rhombohedral TlTmTe2 (R-3m, #166) by the free ion's multiplets -> free-ion μ_eff of the f ion at room temperature 7.6 Bohr magnetons